Computed values

Within PET-OMat-S (machine-learned potential), TiScN in Pnma, no. 62 (remark: without LO-TO splitting) is found to have a maximum zone-center phonon frequency (no LO-TO splitting) of 567 cm⁻¹.

Au2YMg2 in I4/mmm, no. 139 was studied in PET-OMat-S (machine-learned potential) (remark: without LO-TO splitting), where its maximum zone-center phonon frequency (no LO-TO splitting) equals 317 cm⁻¹.

Within MACE-MPA-0 (machine-learned potential), YLaO4 in Cm, no. 8 (remark: without LO-TO splitting) is found to have a maximum zone-center phonon frequency (no LO-TO splitting) of 859 cm⁻¹.

Within MEAM (force field), NiCo3Mn4 in P4/mmm, no. 123 (remark: without LO-TO splitting) is found to have a maximum zone-center phonon frequency (no LO-TO splitting) of 282 cm⁻¹.

CuLi4NCl2 in Immm, no. 71 was studied in PBEsol (remark: without LO-TO splitting), where its maximum zone-center phonon frequency (no LO-TO splitting) equals 818 cm⁻¹.

Within PBEsol, GaBiO3 in P21/c, no. 14 (remark: without LO-TO splitting) is found to have a maximum zone-center phonon frequency (no LO-TO splitting) of 621 cm⁻¹.

Co5MoTi6 in Immm, no. 71 was studied in r2SCAN (remark: doubtful; without LO-TO splitting), where its maximum zone-center phonon frequency (no LO-TO splitting) equals 320 cm⁻¹.

Within EAM (force field), AuNiPt4 in P4/mmm, no. 123 (remark: without LO-TO splitting) is found to have a maximum zone-center phonon frequency (no LO-TO splitting) of 229 cm⁻¹.

SrSiV2O8 in P-3, no. 147 was studied in PBEsol (remark: without LO-TO splitting), where its maximum zone-center phonon frequency (no LO-TO splitting) equals 1013 cm⁻¹.

Within PBEsol, Ba2BiNbO6 in C2/m (remark: without LO-TO splitting) is found to have a maximum zone-center phonon frequency (no LO-TO splitting) of 738 cm⁻¹.

Within PBEsol, MoScC2 in P63/mmc, no. 194 (remark: without LO-TO splitting) is found to have a maximum zone-center phonon frequency (no LO-TO splitting) of 652 cm⁻¹.

Within EAM (force field), Al2CuAu6 in Fmmm, no. 69 (remark: doubtful: it relaxed to a cell whose proportions differ from the given one's by over 8%; without LO-TO splitting) is found to have a maximum zone-center phonon frequency (no LO-TO splitting) of 236 cm⁻¹.

Within PBEsol, Sn2CdBeAs4 in I-4, no. 82 (remark: without LO-TO splitting) is found to have a maximum zone-center phonon frequency (no LO-TO splitting) of 489 cm⁻¹.

Bi2Ca3Sb in P63/mcm, no. 193 was studied in MACE-MPA-0 (machine-learned potential) (remark: without LO-TO splitting), where its maximum zone-center phonon frequency (no LO-TO splitting) equals 177 cm⁻¹.

Within MACE-MPA-0 (machine-learned potential), AgPd3Ti2 in P4/mmm, no. 123 (remark: without LO-TO splitting) is found to have a maximum zone-center phonon frequency (no LO-TO splitting) of 225 cm⁻¹.

Within PET-OMat-S (machine-learned potential), BiIrP in P21/c, no. 14 (remark: without LO-TO splitting) is found to have a maximum zone-center phonon frequency (no LO-TO splitting) of 452 cm⁻¹.